formula, symmetry, case, functional, remark, result
Mg3Au, P-3c1, "(10-11) surface, ending in Mg over MgAu and Au", DFT (r2SCAN), -, WF 3.63 eV
Ba2GeP2, P21/c, "(11-1) surface, ending in P over Ba", r2SCAN+rVV10, -, γ_surf 0.64 J m⁻²
Cu2GaCrO4, P-3m1, "(10-10) face, top layer CuO2, then GaCr, from the bulk band edges", r2SCAN+U, -, E_vac − E_VBM 5.23 eV
carborundum, -, "zinc hopping between interstitial positions, 4H, neutral", DFT (r2SCAN), this method missed its lab check, (0 0 1) in-plane migration barrier 0.77 eV
Ca0.5La0.5VO3, Pnma, random alloy, hybrid DFT (HSE06), -, computed Eg 1.62 eV
RbAuSe, Cmcm, "(100) face, top layer RbAuSe, then RbAuSe", r2SCAN+rVV10, -, vertical relaxation of surface rubidium (negative towards the centre of the slab) -0.06 angstrom; vertical relaxation of surface gold (negative towards the centre of the slab) 0.00 angstrom; vertical relaxation of surface selenium (negative towards the centre of the slab) 0.04 angstrom
Ca2IrB, R3m, -, r2SCAN+rVV10, -, exfoliation energy per unit area 84.8 meV/Å²; exfoliation energy E_exf 245 meV atom⁻¹; density of states D(EF) of the free-standing layer 0.66 per eV per atom; work function of the layer 3.73 eV; layer thickness between outermost atomic planes 4.12 angstrom
Hg2As3Br, C2/c, substitutional selenium impurity at the bromine site, r2SCAN+rVV10 with HSE06 band edges, -, "ZPL of the conduction-band-to-defect transition (initial charge state 0) 1.19 eV; E_rel (e⁻ capture at q = 0) 0.15 eV; mean phonon energy Eph for capture of an electron by the 0 charge state 12 meV; Huang–Rhys factor S (lower bound, electron capture, q = 0) 13.0; classical ΔEb for nonradiative electron capture at charge 0 1.74 eV; emission peak energy for radiative electron capture in charge state 0 1.03 eV"
Sr4Mn3O10, Cmce, "(100) surface, ending in half a plane of O over 2 O and Sr4Mn3O4, from the bulk band edges", hybrid DFT (HSE06), -, E_vac − E_VBM 7.14 eV
lanthanum phosphinate, P-1, "(101) face, top layer H (out of H2O), then PO, H, H, H, HO (out of H2O) and PO, from the bulk band edges", hybrid DFT (HSE06), -, E_vac − E_VBM 7.32 eV
KSb2(PO4)(SO4)2, P-1, "(010) face, top layer half a plane of O, then half a plane of O and OS", DFT (r2SCAN), -, vertical relaxation of surface oxygen (negative towards the centre of the slab) -0.13 angstrom
Cu2GaAlSe2S2, C2, "sulfur vacancy, in the growth that favours it most", r2SCAN with HSE06 band edges, -, "E_f(q = -4, EF = E_VBM) 10.48 eV"
C24H28B2CaN16O2, P-1, "(011) face, top layer H (out of C2H2N), then CHN (out of C3H3N), half a plane of C2N2, C2H2 (out of C3H3N), H, H, C2H2, C2HN (out of C2H2N) and N", r2SCAN+rVV10, -, filled surface-state position with respect to the VB maximum 0.80 eV; azimuthally averaged tensile surface stress 0.3 N/m
arsenopyrite-type rhodium diantimonide, -, "substitutional germanium impurity at the antimony site, site 4e at 0.16 0.14 0.83, in the growth that favours it most", r2SCAN with HSE06 band edges, -, formation energy with the Fermi level at midgap 0.39 eV
Ti3SBr4Cl3, P3, -, r2SCAN+U+rVV10, -, bulk layer spacing d 6.04 angstrom; minimum interlayer atom–atom distance 3.74 angstrom
Ti2AlC MAX phase, -, "(10-10) face, top layer Ti2Al, then 2 C", DFT (r2SCAN), -, WF 3.50 eV
MgBe2S3, Cc, -, DFT (r2SCAN), -, computed smallest direct gap 3.85 eV
GaMo4Te4Se4, F-43m, "(111) face, top layer Ga, then Se, from the bulk band edges", DFT (r2SCAN), -, E_vac − E_VBM 5.45 eV
TaV2Se6, C2/m, -, r2SCAN+rVV10, -, ΔV_vac across the monolayer 0.04 eV; single-layer total magnetization 2.99 μB per formula unit; layer thickness between outermost atomic planes 3.13 angstrom; layer strain upon isolation from the bulk 0.0 %; bulk layer spacing d 6.32 angstrom
AgMoO2(PO4), P21/c, "(010) face, top layer Ag, then O and AgO, from the bulk band edges", DFT (r2SCAN), -, CBM depth below vacuum 4.97 eV
Ni0.746Pd0.254, Fm-3m, random substitutional alloy, DFT (r2SCAN), -, enthalpy of formation 0.04 eV per atom
strontium oxide chloride, P63mc, "(11-20) face, top layer Cl (out of SrCl2), then SrCl (out of SrCl2) and Sr2OCl2", r2SCAN+rVV10, -, azimuthally averaged tensile surface stress 0.1 N/m
LaMg3, Fm-3m, "(110) face, top layer LaMg3, then LaMg3", DFT (r2SCAN), -, WF 3.58 eV
Li2ScIO6, R3, "C on O's site, site 9b at 0.01 0.38 0.45", r2SCAN with HSE06 band edges, further charges may be stable, unpaired electron number in the q = +4 state 0.00; unpaired electron number in the q = +2 state 0.00; unpaired electron number in the q = +1 state 1; unpaired electron number in the q = 0 state 0.00
LaCO, C2/m, "(010) face, top layer LaCO, then LaCO, from the bulk band edges", DFT (r2SCAN), -, CBM depth below vacuum 1.65 eV
chalcopyrite beryllium silicon nitride, -, substitutional oxygen impurity at the nitrogen site, hybrid DFT (HSE06), -, charge-state transition level (+/0) referenced to the VBM 4.80 eV; charge-state transition level (+/0) under the CBM 0.07 eV
gallium monoarsenide, -, "manganese hopping between interstitial positions, zinc-blende, +1 charge state, unpaired electrons: 4", DFT (r2SCAN), -, Em (3D) 0.32 eV
anatase TiO2, I41/amd, N on O's site next to a vacancy of O, hybrid DFT (HSE06), a level of N_O–v_O may be missing, metastable charge-state transition level (3+/2+) referenced to the VBM 1.83 eV; metastable charge-state transition level (3+/2+) under the CBM 1.82 eV
WMoS4, Cmm2, "Nb on W's site, in the growth that favours it most", r2SCAN+rVV10 with HSE06 band edges, -, "E_f(q = 0, EF = E_VBM) 0.18 eV; E_f(q = -1, EF = E_VBM) 0.28 eV"
beta-trisilicon tetranitride, -, nitrogen vacancy complexed with a substitutional oxygen impurity at the nitrogen site, hybrid DFT (HSE06), O_N–v_N(+4) may not be converged; at or just beyond a band edge in HSE06, charge-state transition level (4+/2+) referenced to the VBM -0.08 eV; charge-state transition level (4+/2+) under the CBM 5.85 eV
DyPd2Si2, I4/mmm, "(103) face, top layer Pd, then Si", DFT (r2SCAN), -, vertical relaxation of surface palladium (negative towards the centre of the slab) -0.27 angstrom
tin(IV) oxide, -, "copper hopping between interstitial positions, rutile, +2 charge state, unpaired electrons: 1", RPA+ on r2SCAN's orbitals, this method missed its lab check, ΔEm ([0 0 1] direction) 0.26 eV